Task: estimate the r²SCAN result for V₅CrMn₄ (space group P4/mmm).
Answer: EFG Vzz (Cr) 2.28 ×10²¹ V/m², η of the EFG at Cr 0.00, absolute value of eQV_zz/h at the chromium nucleus 8.25 MHz and highest NQR transition frequency for Cr 4.13 MHz

Task: estimate the r²SCAN result for Mg₂Pt₂ZnSi (space group Ibam).
Answer: EFG Vzz (Mg) 0.51 ×10²¹ V/m², η of the EFG at Mg 0.90, absolute value of eQV_zz/h at the magnesium nucleus 2.44 MHz, highest NQR transition frequency for Mg 0.657 MHz, EFG Vzz (Zn) 0.77 ×10²¹ V/m² and η of the EFG at Zn 0.66

Task: estimate the r²SCAN result for Sr₂AmRuO₆ (space group P2₁/c).
Answer: EFG Vzz (Sr) -4.63 ×10²¹ V/m², η of the EFG at Sr 0.25, absolute value of eQV_zz/h at the strontium nucleus 34.2 MHz, highest NQR transition frequency for Sr 5.67 MHz, EFG Vzz (Ru) 4.89 ×10²¹ V/m² and η of the EFG at Ru 0.80

Q: What does r²SCAN give for WMoNi₂P₄ (space group P-6m2)?
A: The EFG Vzz (W) is -10.1 ×10²¹ V/m², the η of the EFG at W is 0.00, the EFG Vzz (Mo) is -1.87 ×10²¹ V/m², the η of the EFG at Mo is 0.00, the absolute value of eQV_zz/h at the molybdenum nucleus is 0.993 MHz and the highest NQR transition frequency for Mo is 0.298 MHz.

Task: estimate the r²SCAN result for AgZn2BO4 (space group I-42m).
Answer: EFG Vzz (B) -0.112 ×10²¹ V/m², η of the EFG at B 0.00, absolute value of eQV_zz/h at the boron nucleus 0.110 MHz, highest NQR transition frequency for B 0.055 MHz, EFG Vzz (O) -5.72 ×10²¹ V/m² and η of the EFG at O 0.89

Q: What does r2SCAN+U give for Na₂Cu(NO₃)₄ (space group P2₁/c)?
A: The EFG Vzz (Na) is 0.57 ×10²¹ V/m², the η of the EFG at Na is 0.40, the absolute value of eQV_zz/h at the sodium nucleus is 1.43 MHz, the highest NQR transition frequency for Na is 0.734 MHz, the EFG Vzz (Cu) is -10.3 ×10²¹ V/m² and the η of the EFG at Cu is 0.08.

Q: What does r²SCAN give for LaRhSi₃ (space group I4mm)?
A: The EFG Vzz (La) is 3.05 ×10²¹ V/m², the η of the EFG at La is 0.00, the absolute value of eQV_zz/h at the lanthanum nucleus is 15.2 MHz, the highest NQR transition frequency for La is 3.26 MHz, the EFG Vzz (Rh) is -3.57 ×10²¹ V/m² and the η of the EFG at Rh is 0.00.

Q: What does r²SCAN give for RbKZnSn (space group P2₁/m)?
A: The EFG Vzz (Rb) is -2.66 ×10²¹ V/m², the η of the EFG at Rb is 0.00, the absolute value of eQV_zz/h at the rubidium nucleus is 8.58 MHz, the highest NQR transition frequency for Rb is 4.29 MHz, the EFG Vzz (K) is 0.72 ×10²¹ V/m² and the η of the EFG at K is 0.71.

Q: What does r²SCAN give for Ca₂Ag₄Ga₅ (space group Immm)?
A: The EFG Vzz (Ca) is 1.88 ×10²¹ V/m², the η of the EFG at Ca is 0.23, the absolute value of eQV_zz/h at the calcium nucleus is 1.85 MHz, the highest NQR transition frequency for Ca is 0.395 MHz, the EFG Vzz (Ag) is -5.96 ×10²¹ V/m² and the η of the EFG at Ag is 0.19.

Q: What does r²SCAN give for Y₄GeCSb (space group Cmcm)?
A: The EFG Vzz (Ge) is -5.66 ×10²¹ V/m², the η of the EFG at Ge is 0.04, the absolute value of eQV_zz/h at the germanium nucleus is 26.8 MHz, the highest NQR transition frequency for Ge is 4.47 MHz, the EFG Vzz (C) is 0.97 ×10²¹ V/m² and the η of the EFG at C is 0.00.

Task: estimate the r2SCAN+rVV10 result for C₁₈H₁₅ClO₄ (space group P2₁).
Answer: EFG Vzz (Cl) 34.6 ×10²¹ V/m², η of the EFG at Cl 0.15, absolute value of eQV_zz/h at the chlorine nucleus 68.3 MHz and highest NQR transition frequency for Cl 34.3 MHz

Task: estimate the r²SCAN result for Ta5Mo4Pd (space group P4/mmm).
Answer: EFG Vzz (Pd) -5.48 ×10²¹ V/m², η of the EFG at Pd 0.00, absolute value of eQV_zz/h at the palladium nucleus 87.5 MHz and highest NQR transition frequency for Pd 26.2 MHz